{"formula": "a shorted capacitor of wurtzite AlN (0001) between Al(111) electrodes", "case": "8 cation planes thick, fcc Al strained to fit the film, abrupt single-domain model, polarized from bottom to top, with one N vacancy in the outermost layer at the bottom interface, one per 58 Å², neutral cell", "xc": "PBEsol with a finer k-mesh on r2SCAN+rVV10 geometries", "remark": "not checked against measurements; an electrode reconstructed", "uncorrected energy cost of creating a vacancy, taking N2 at 0 K as the reference state [eV]": 3.58}
{"formula": "a shorted capacitor of polar (Pca21) ZrO2 (111) between Ru(0001) electrodes", "case": "6 cation planes thick, hcp Ru strained to fit the film, abrupt single-domain model, polarization counted from cubic fluorite, polarized from bottom to top, with one O vacancy just above cation plane 1 from the bottom (by its place in the cubic fluorite), on a site that is fourfold in the bulk, one per 46 Å², neutral cell", "xc": "RPBE on r2SCAN+rVV10 geometries", "remark": "not checked against measurements; includes a local reversal of the film's polarization", "uncorrected energy cost of creating a vacancy, taking O2 at 0 K as the reference state [eV]": 4.06}
{"formula": "shorted metal-ferroelectric-metal structure of Pca2_1 Hf0.5Zr0.5O2(001) with Ti-terminated TiN(111) as top and bottom electrodes", "case": "8 cation planes thick, ordered alloy, rock-salt TiN strained to fit the film, abrupt single-domain model, polarization counted from cubic fluorite, polarized from bottom to top, with one O vacancy between cation planes 2 and 3 from the bottom, on a site that is threefold in the bulk, one per 79 Å², neutral cell", "xc": "PBEsol with a finer k-mesh on r2SCAN+rVV10 geometries", "remark": "not checked against measurements; the film became distorted at an interface", "uncorrected energy cost of creating a vacancy, taking O2 at 0 K as the reference state [eV]": 6.30}
{"formula": "metal-ferroelectric-metal stack of (111)-oriented Pca2_1 Hf0.5Zr0.5O2 and Pt(111) electrodes at zero bias", "case": "6 cation planes thick, ordered alloy, fcc Pt strained to fit the film, abrupt single-domain model, polarization counted from cubic fluorite, polarized from bottom to top, with one O vacancy just above cation plane 4 from the bottom (by its place in the cubic fluorite), on a site that is threefold in the bulk, one per 45 Å², neutral cell", "xc": "r2SCAN+rVV10", "remark": "not checked against measurements; an electrode reconstructed; includes a local reversal of the film's polarization; the defect may be spread over several sites; includes a change in the film far from the defect; includes a slide or shear of the stack; includes the electrode's rearranging", "uncorrected energy cost of creating a vacancy, taking O2 at 0 K as the reference state [eV]": 3.86}